Calculated properties

Ba5 N6 Ti2 (P-1), (001) surface plane / DFT-r2SCAN / ionization energy 1.4 eV